DFT results

Task: estimate the r2SCAN result for Pb2SnSTe2 (Imm2).
Answer: cell length a 4.433 Å, b-axis lattice constant 6.316 Å, lattice parameter c 13.52 Å, calculated density 7.198 g/cm³, mean NN distance 3.030 Å and average bond length from Te to its 6 closest atoms 3.229 Å

Task: estimate the SCAN+rVV10 result for Cd2ZnS2Se (Imm2).
Answer: volume per atom 24.0 A^3/atom